low quartz (SiO2), F in an interstitial position, spin-polarized, total moment 0 μB at charge state +1 and 1 μB at charge state 0, not the lowest-energy structure but a metastable one at charge state 0
functional: HISS
remark: the same atoms are lower as another defect; a lower electronic state was found; such values missed their lab check
vertical emission energy if radiative (electron capture at charge +1): 2.09 eV
vertical photoionization energy (hole release from charge +1): 6.89 eV

reaction Cu(cod)* → Cu(cyclo[CH2CH2CHCHCH2CHCHCH])* + H* on Al/Cu-terminated η2-CuAl(001) (axes b < c < a), cod: 1,5-cyclooctadiene
functional: harmonic transition-state theory on optB88-vdW//rev-vdW-DF2
remark: the same calculation in rev-vdW-DF2 missed its lab check on barriers; the barrier may be too low, as DFT didn't follow the whole path
log10 of the forward rate constant in s⁻¹ (200 °C): 3.7
log10 of the forward rate constant in s⁻¹ (300 °C): 5.4
log10 of the forward rate constant in s⁻¹ (400 °C): 6.6
log10 of the backward rate constant in s⁻¹ (300 °C, per site at unit coverages): 6.1